DFT results

gas-phase dissociative ionization e⁻ + InBr3(PMe3) → InBr3 + PMe3⁺ + 2 e⁻ / B2GP-PLYP-D3(BJ)//ωB97X-D3(BJ) (remark: not checked against measurements) / thermochemical threshold E<sub>th</sub>(0 K) 9.25 eV
the gas-phase ion-pair formation e⁻ + Ru(C6H6)2 → Ru(C6H6)⁻ + C6H6⁺ + e⁻ / r2SCAN-D4//ωB97X-D3(BJ) (remark: not checked against measurements) / thermochemical threshold E<sub>th</sub>(0 K) 10.41 eV
gas-phase dissociative ionization e⁻ + GaMe3(PH3) → GaMe3 + PH3⁺ + 2 e⁻ / B2GP-PLYP-D3(BJ)//ωB97X-D3(BJ) (remark: not checked against measurements) / thermochemical threshold E<sub>th</sub>(0 K) 10.03 eV
gas-phase dissociative electron attachment e⁻ + HfCl4(SMe2) → HfCl4⁻ + Me2S / r2SCAN-D4//ωB97X-D3(BJ) (remark: not checked against measurements) / thermochemical threshold E<sub>th</sub>(0 K) -0.36 eV
the gas-phase dissociative ionization e⁻ + SbO → Sb + O⁺ + 2 e⁻ / ωB97M-V//ωB97X-D3(BJ) (remark: not checked against measurements) / thermochemical threshold E<sub>th</sub>(0 K) 17.88 eV
gas-phase ion-pair formation e⁻ + RuCp(SiH3)(CO)2 → Ru(SiH3)(CO)2⁺ (rearranged) + Cp⁻ + e⁻ / B2GP-PLYP-D3(BJ)//ωB97X-D3(BJ) (remark: not checked against measurements) / thermochemical threshold E<sub>th</sub>(0 K) 10.10 eV
dissociative ionization of gaseous BCl<sub>2</sub>I into BClI + Cl⁺ + 2 e⁻ by electron impact / ωB97M-V//ωB97X-D3(BJ) (remark: not checked against measurements) / thermochemical threshold E<sub>th</sub>(0 K) 18.09 eV
the gas-phase dissociative electron attachment e⁻ + ZnEt(nBu) → Zn(nBu) + C2H5⁻ / ωB97M-V//ωB97X-D3(BJ) (remark: not checked against measurements) / thermochemical threshold E<sub>th</sub>(0 K) 3.10 eV
gas-phase dissociative electron attachment e⁻ + BH(NEtMe) → BH⁻ + NEtMe / ωB97M-V//ωB97X-D3(BJ) (remark: not checked against measurements) / thermochemical threshold E<sub>th</sub>(0 K) 4.39 eV
dissociative ionization of gaseous RuBr(CO)<sub>3</sub> into Ru(CO)<sub>3</sub> + Br⁺ + 2 e⁻ by electron impact / r2SCAN-D4//ωB97X-D3(BJ) (remark: not checked against measurements) / thermochemical threshold E<sub>th</sub>(0 K) 14.84 eV
gas-phase dissociative ionization e⁻ + ScCl2(OiPr) → ScCl2⁺ + OiPr + 2 e⁻ / ωB97M-V//ωB97X-D3(BJ) (remark: not checked against measurements) / thermochemical threshold E<sub>th</sub>(0 K) 12.24 eV
gas-phase ion-pair formation e⁻ + Ti(OtBu) → Ti⁺ + OtBu⁻ + e⁻ / B2GP-PLYP-D3(BJ)//ωB97X-D3(BJ) (remark: not checked against measurements; a ground state's spin is unsure; spin-contaminated) / thermochemical threshold E<sub>th</sub>(0 K) 8.97 eV
gas-phase dissociative ionization e⁻ + ZnMe(OiPr) → Zn(OiPr) + CH3⁺ + 2 e⁻ / B2GP-PLYP-D3(BJ)//ωB97X-D3(BJ) (remark: not checked against measurements) / thermochemical threshold E<sub>th</sub>(0 K) 12.91 eV
the gas-phase ion-pair formation e⁻ + IrCp(PMe3) → Ir(PMe3)⁺ + Cp⁻ + e⁻ / B2GP-PLYP-D3(BJ)//ωB97X-D3(BJ) (remark: not checked against measurements) / thermochemical threshold E<sub>th</sub>(0 K) 8.14 eV
gas-phase ion-pair formation e⁻ + AsHPh → AsH⁻ + Ph⁺ + e⁻ / CCSD(T)//ωB97X-D3(BJ) (remark: not checked against measurements) / thermochemical threshold E<sub>th</sub>(0 K) 10.26 eV
the gas-phase ion-pair formation e⁻ + BFI2 → BFI⁺ + I⁻ + e⁻ / B2GP-PLYP-D3(BJ)//ωB97X-D3(BJ) (remark: not checked against measurements) / thermochemical threshold E<sub>th</sub>(0 K) 7.81 eV